Simulation summary

At the r²SCAN+SOC level, the (0001) surface of Pt2Te (P63/mmc) (13.0 Å film) shows a theoretical band gap of 0.00 eV.
At the DFT-LDA level, the (110) surface of Ag4Al (I4/m) (9.0 Å film) (remark: doubtful: it includes the strain energy of another functional's geometry) shows a surface energy of 1.43 J/m².
According to DFT (PBEsol), a neutral Mg-on-Ti antisite defect (MgTi) in MgTiZn$_6$ (P4/mmm, no. 123) (32-atom supercell, referenced to the pure elements) has a formation energy of 0.66 eV.
At the PBEsol+SOC level, Ag$_2$Pd (I4/mmm, no. 139) shows a density of states within about 0.2 eV of the Fermi level of 0.376 states/eV per atom and a mean Fermi velocity of 8.471 10⁵ m/s.
At the DFT (r2SCAN) level, a neutral vacant Si site (Va$_{Si}$) in SiV$_6$W (Pm-3, no. 200) (32-atom supercell, referenced to the pure elements) shows a formation energy of 5.30 eV.
According to hybrid DFT (HSE06), ordered TiPtGe$_{0.5}$Si$_{0.5}$ (R3m, no. 160) has a theoretical widest gap near the Fermi level of 1.653 eV and a theoretical gap between filled and empty levels of 1.653 eV.
According to HSEsol, B3 zinc(II) oxide has a theoretical widest gap near the Fermi level of 2.253 eV and a theoretical gap between filled and empty levels of 2.253 eV. As measured, it has a band gap of 3.27 eV (zinc blende).
According to DFT (PBEsol), Co$_3$NiPt$_2$Si$_3$ (P3m1, no. 156) has a density of states within about 0.4 eV of the Fermi level of 0.776 states/eV per atom.
According to DFT (r2SCAN), Au$_3$Ti$_2$ (P4/nmm, no. 129) has a theoretical band gap of 0.00 eV.
At the DFT-LDA level, a neutral Co-on-Au antisite defect (CoAu) in AuCo$_2$Sc$_5$ (Fmmm, no. 69) (32-atom supercell, referenced to the pure elements) (remark: doubtful: it includes the strain energy of another functional's geometry) shows a formation energy of 1.68 eV.
At the rMS-RPBEl level, Pb at the Hf position (PbHf) (next to 2 C and 4 N) in CHf$_3$N$_2$ (P4/mmm, no. 123) (substituted fraction x = 1/24) shows a density of states within about 0.4 eV of the Fermi level of 0.247 states/eV per atom.
According to rVV10, Hg at the Cd position (HgCd) (site 2 of 2) in ordered Cd$_{0.75}$Zn$_{0.25}$S (P-4m2, no. 115) (substituted fraction x = 1/12) (remark: doubtful: it includes the strain energy of another functional's geometry) has a substitution energy of 1.15 eV.
According to vdW-DF-C09, Ti6SnPb (Amm2) has a density of states within about 0.4 eV of the Fermi level of 1.198 states/eV per atom.
At the GAM level, the (001) facet of CsKO (C2/m, no. 12) (thickness t = 13.5 Å) shows an ionization energy of 2.03 eV.
According to PBEsol+DMFT, Cr at the Au position (CrAu) in Au$_3$Cu (Pm-3m, no. 221) (16.7% Cr-doped) has a largest lasting moment of a d shell in the paramagnet of 4.422 μB and a largest instantaneous moment of a d shell of 4.491 μB.
According to HISS, a neutral vacant Sr site (VSr) in LaO$_6$Sr$_2$Ta (P2$_1$/c, no. 14) (periodic cell with 40 atoms) (remark: doubtful) has a theoretical widest gap near the Fermi level of 3.240 eV.
At the HISS level, the (100) facet of Br$_2$Cl$_4$Rb$_2$Ti (I4/mmm, no. 139) (thickness t = 3.6 Å) shows a theoretical band gap of 3.85 eV.
According to r²SCAN+SOC, BaGa$_2$Ge$_2$ (Cmcm, no. 63) has a density of states within about 0.4 eV of the Fermi level of 0.146 states/eV per atom.
According to hybrid DFT (HSE06), a neutral Mg-on-Al antisite defect (MgAl) in Al$_3$IrMg$_2$ (R-3m, no. 166) (periodic cell with 24 atoms) has a density of states within about 0.4 eV of the Fermi level of 0.266 states/eV per atom.
At the DFT (r2SCAN) level, the (001) facet of AsRu$_6$Ti$_5$ (Immm, no. 71) (thickness t = 19.3 Å) shows a mean distance to the nearest neighbour of 2.589 Å, a distance between the film's outermost nuclei of 17.50 Å and a shortest distance between two atoms of 2.460 Å.
At the HISS level, the (10-10) facet of Ni$_2$W (P6/mmm, no. 191) (thickness t = 7.0 Å) shows a theoretical band gap of 0.00 eV.
According to DFT (PBEsol), a neutral vacant La site (VLa) (next to 5 Al, 4 Au and 2 La) in Al$_3$AuLa$_3$ (C2/m, no. 12) (periodic cell with 42 atoms) has a density of states within about 0.4 eV of the Fermi level of 0.730 states/eV per atom.
At the DFT (r2SCAN) level, CuN$_6$O$_{12}$PbTl$_2$ (Fmmm, no. 69) (remark: doubtful: the average over energy may be far from the value at the Fermi level itself, and can even change the other way) shows a density of states within about 0.4 eV of the Fermi level of 0.097 states/eV per atom and a spin polarisation near the Fermi level of -79.50 %.
At the DFT (r2SCAN) level, a nanosheet of NbReS$_4$ (P-1, no. 2) (2L) shows a work function of 5.89 eV.